Calculated properties

## Sr2RhH2 (I4/mmm)
a learned potential results
MLIP-relaxed energy of the most stable alternative polymorph from a structure search relative to the MLIP-relaxed crystal: -48 meV atom⁻¹